Computed values

* compressively strained SiO2/Si(001) (1.5% biaxial), O atom (bonded to 3 Si at 1.76 to 1.86 Å; 2.6 Å from the defect's centre; 1.6 Å into the Si from the interface) at interstitial H (charge +1; 0.5 Å into the amorphous SiO2 from the interface) in a stack: HSE06 (remark: one small model of the interface; includes a wider rearrangement of the stack) IAO-derived net atomic charge q(O) in the ground state -0.79 e